At the HSE06 hybrid DFT level, the Ir₂BiO₆ (112̄0) surface (P3̄1m, trigonal) (film 10.6 angstroms in thickness) (remark: not the ground state) shows a largest spin moment on one atom of 0.767 μB.
According to r2SCAN meta-GGA, the SrPtSb (112̄0) surface (P6̄m2, hexagonal) (film 9.0 angstroms in thickness) has a work function of 3.82 eV.